Computed values

| crystal | space group | functional | result | experiment |
|---|---|---|---|---|
| wurtzite BeTe | - | r2SCAN+rVV10 | mass density 5.06 g cm⁻³; E_hull (compound itself excluded from the hull) 7 meV atom⁻¹; cohesive energy per atom 3.65 eV per atom | BeTe (F-43m): density 5.09 g/cm³, cohesive energy 661 kJ/mol (heats of formation) |
| S5 V3 | C2/m | HSE06 | calculated VBM–CBM gap 0.0 eV | - |